When TiN(111) surface with a full O monolayer at bulk-continuation N sites, one in three O present as O-H (1.62 nm² cell) is calculated with r2SCAN+rVV10, the work function is 3.53 eV.